compound  case  method  remark  result
amorphous InGaZnO4 (cooled at 270 K/ps)  O atom (bonded to 2 In and 2 Zn; to 2 In and 1 Zn without the defect; 2.51 Å from the defect) at interstitial H (charge -1; as H on metal; nearest metals Zn at 1.7 Å, In at 2.0 Å, Zn at 2.1 Å, Ga at 2.7 Å and Ga at 3.4 Å)  r2SCAN meta-GGA  such values missed their lab check; a learned potential made the glass; usually not the lowest form at this charge  electric quadrupole coupling constant C_Q of the O-17 nucleus 2.46 MHz; asymmetry η_Q of the quadrupole coupling tensor 0.63
SiCl3 adsorbed on Ni/Si-terminated NiSi(010) (axes b < a < c)  -  r2SCAN+rVV10//rev-vdW-DF2  the same calculation in rev-vdW-DF2 missed its lab check  formation energy taking HCl(g), SiH₄(g) and H₂(g) as reference states -3.73 eV